We ran r2SCAN+rVV10 on Sb4(P2Se6)3 (P21/c) and found that its calculated energy gap is 1.6 eV.
We ran HSE06 hybrid DFT on Zn<sub>2</sub>SiS<sub>4</sub> (#82) and found that its calculated energy gap is 3.9 eV.
We ran r2SCANh on BiGa<sub>2</sub>S<sub>4</sub> (#126) and found that its calculated energy gap is 3.4 eV.
When Ga<sub>4</sub>SnSb<sub>2</sub>Te (#121) is calculated with HSE06 hybrid DFT, the calculated energy gap is 0.8 eV.
When PrMg<sub>2</sub>Rh (#63) is calculated with r2SCAN meta-GGA (remark: 4f levels left out), the calculated energy gap is 0.0 eV.
We ran optB86b-vdW on TlBr2 (Pnna) and found that its calculated energy gap is 1.3 eV.
We ran G0W0 with spin-orbit coupling on AuAlTe2 (I-42d) and found that its calculated energy gap is 1.2 eV.
When chalcopyrite MgSnAs<sub>2</sub> (#122) is calculated with HSE06 hybrid DFT, the calculated energy gap is 1.2 eV.
We ran r2SCAN+rVV10 on fcc Ni (nonmagnetic calculation) and found that its calculated energy gap is 0.0 eV. In experiments on Ni (Fm-3m), the band gap is 0 eV (a metal, no gap).
When lithium niobate-type ZnGeO<sub>3</sub> is calculated with HSE06 hybrid DFT, the calculated energy gap is 3.7 eV.
We ran r2SCANh on PdZrF6 (R-3) and found that its calculated energy gap is 4.0 eV.
We ran G0W0 with spin-orbit coupling on ZnGaPS (#160) and found that its calculated energy gap is 3.0 eV.
We ran HSE06 hybrid DFT on PrTa3O9 (P21/m) (remark: 4f levels left out) and found that its calculated energy gap is 4.8 eV.
When Ga4Te (I4/m) is calculated with DFT (PBEsol), the calculated energy gap is 0.0 eV.
When chalcopyrite BeSnAs<sub>2</sub> is calculated with evGW0, the calculated energy gap is 1.6 eV.
We ran HSE06 hybrid DFT on Cu<sub>2</sub>In<sub>2</sub>Te<sub>3</sub>S (#5) and found that its calculated energy gap is 1.0 eV.
When CdZn<sub>2</sub>O<sub>3</sub> (#9) is calculated with HSE06 hybrid DFT, the calculated energy gap is 1.7 eV.
When InAsO3 (R3m) is calculated with HSEsol, the calculated energy gap is 4.4 eV.
When Sr<sub>3</sub>CrN<sub>3</sub> (#176) is calculated with r2SCAN meta-GGA, the calculated energy gap is 0.0 eV.
We ran r2SCAN meta-GGA on Li<sub>6</sub>ZnO<sub>4</sub> (#137) and found that its calculated energy gap is 4.3 eV.
We ran HSE06 hybrid DFT on Cs<sub>2</sub>KCrCl<sub>6</sub> (#225) and found that its calculated energy gap is 4.2 eV.
We ran HSE06 hybrid DFT on HoBi(AsO4)2 (I-4m2) (remark: 4f levels left out) and found that its calculated energy gap is 4.8 eV.
When inverse trirutile Cr<sub>2</sub>TeO<sub>6</sub> is calculated with HSE06 hybrid DFT, the calculated energy gap is 3.5 eV.
We ran PBE0 on SrZrO3 (Pnma) and found that its calculated energy gap is 6.1 eV.